At the PBE0@PBE level, PbSnSTe (11-20) (R3m) (t_film = 6.6 Å) shows a CBM depth below vacuum of 3.61 eV. According to PBEsol, Ba3N (P63/mcm) has a DOS within ~0.4 eV of E_F of 0.866 states/eV per atom. When Pb (fcc, Fm-3m) is measured, the mean surface energy is 0.6 J/m². At the MEAM (force field) level, the (0001) surface of hcp Pb (P63/mmc) (14.6 Å film) shows a surface energy σ of 0.35 J/m^2. At the PBE level, neutral hydrogen at an interstitial site in Ti2CSn MAX phase (32-atom cell, chemical potentials of the pure elements) shows a formation enthalpy of 0.71 eV.